Computed values

formula & symmetry & system & method & result \\
\hline
HfZrMo4N6 & P312 & - & PBE & DOS within ~0.4 eV of EF 0.321 states/eV per atom \\
Hf2TiMoSi2 & P21/m & ε_biax = +2.4% in the (010) plane & WC & DOS within ~0.4 eV of EF 0.626 states/eV per atom; largest atomic spin magnetic moment 0.000 μB \\